According to r2SCAN, Cl incorporated on the Te sublattice in NiAs-type MgTe (substitution level 1/36) has a substitutional energy of -0.07 eV.
According to PBEsol, the (1 1 0) SnCoTcTi surface in #216 (4.3 Å thick film) has a computed energy band gap of 0.00 eV.
At the vdW-DF-C09 level, an ultrathin sheet of CrLiBr4 in #10 (3 layers thick) shows a cleaving energy of 0.40 J/m².
According to r2SCAN+D3(BJ), the (1 0 0) AlGa3BAs5 surface in #44 (5.8 Å thick film) has an electron work function of 5.11 eV.
According to HSE06, a neutral vacant I site (next to 6 Sr) in CaSrNI in #187 (32-atom simulation cell) (remark: doubtful) has a M_tot per cell of 0.500 μB and a maximum atom-resolved spin moment of 0.009 μB.
According to r2SCAN, Ta incorporated on the Ce sublattice in a sheet of CeH2P2O6 (substitution level 1/4) has a M_tot per cell of 1 μB and a maximum atom-resolved spin moment of 0.332 μB.
According to PBEsol+U, the (110) surface of NpO2 in Fm-3m (3.8 Å film) has a maximum atom-resolved spin moment of 3.071 μB.
At the HSE06 level, the (11-20) Al2InBAs4 surface in #160 (3.9 Å thick film) shows an ionization potential (IP) of 5.75 eV.
According to HSE06, Li incorporated on the Mg sublattice (next to 8 Mg and 6 Zn) in Zn3Mg4 in #148 (substitution level 1/16) has a substitutional energy of -0.46 eV.
At the LDA level, the (1 1 0) Cr2Mg2O7 surface in #12 (9.9 Å thick film) shows a net spin moment of 0.18 μ_B/atom.
According to MACE-MPA-0 (machine-learned potential), a neutral vacant Y site in Al2Sc3YN6 in #164 (relative to the pure elements, supercell of 48 atoms) has a ΔE_f of 5.13 eV.
At the r2SCAN level, PtRu in #129 shows a density of states within about 0.4 eV of the Fermi energy of 0.919 states/eV per atom.
At the PBEsol level, the (1 0 0) Co2SrGeP surface in #107 (5.7 Å thick film) shows a computed energy band gap of 0.00 eV.
At the PET-OMat-S (machine-learned potential) level, Sn4CuCo in #123 shows a frequency of the lowest Γ-point optical mode (negative values denote imaginary frequencies) of 46.03 cm⁻¹.
According to HSE12, the (1 0 0) YLaBC2 surface in #107 (11.2 Å thick film) (remark: doubtful: the cells may differ in a second way, such as a distortion that only some of them made, so their differences needn't come from the stated change) has an electron work function of 3.73 eV.
At the r2SCAN+SOC level, CdZnSb2Te4Cl2 in #12 (remark: doubtful: it includes the strain energy of another functional's geometry) shows an alloy formation enthalpy from the C2/m parent compounds CdSbTe2Cl and ZnSbTe2Cl of 16.64 meV per atom.
At the r2SCAN+SOC level, the (1 0 0) AlPd5Mg2 surface in #55 (8.1 Å thick film) shows a density of states within about 0.2 eV of the Fermi energy of 0.344 states/eV per atom.
According to r2SCAN, Ti3RhCu2 in #123 has a net spin moment of 0.23 μ_B/atom.
According to optPBE-vdW, Sn incorporated on the P sublattice (next to 4 Ga) in Al4Ga2N3P3 in #156 (substitution level 1/12) (remark: doubtful: it includes the strain energy of another functional's geometry) has a substitutional energy of 2.46 eV.
According to PBEsol, the (100) surface of LaCuIn3 in I4mm (6.8 Å film) has an electron work function of 3.90 eV.
According to r2SCAN+D4, F incorporated on the O sublattice in Cu2AgO4 in #15 (substitution level 1/16) has a density of states within about 0.4 eV of the Fermi energy of 0.412 states/eV per atom.
According to HSE06, Zn incorporated on the Pd sublattice (site 1 of 3) in AlPd3 in #127 (substitution level 1/24) (remark: doubtful: it includes the strain energy of another functional's geometry) has a substitutional energy of -0.62 eV.
At the HSE06 level, a neutral Ga vacancy (8-fold site) in SrAu6Ga4 in P-6m2 (33-atom cell) shows a density of states within about 0.4 eV of the Fermi energy of 0.301 states/eV per atom.
According to r2SCAN+SOC, AlNiLa in #14 has a density of states within about 0.4 eV of the Fermi energy of 0.520 states/eV per atom.